First-principles data

According to r²SCAN+rVV10, the reaction MoOF4 → MoOF3* + F* at a full inhibitor layer of bis(dimethylamino)dimethylsilane (bound by SiMe2(NMe2)2 + H* → SiC4H12N* + C2H7N; 2.1 per nm²), less one molecule per cell, on amorphous SiO<sub>2</sub> with 4.1 OH per 100 Å² of surface (cell footprint 1.45 nm²) (remark: not checked against measurements; one patch of a glass that a learned potential made; the reference layer relaxed to a lower form; the slab has a lower form) has a transition-state energy (relative to the separated reactants) of 0.92 eV, a shift of the transition-state energy by the inhibitor (inhibited less uninhibited surface, each at its best site) of 1.17 eV and a reaction energy (from the separated reactants to the adsorbed products) of -0.87 eV.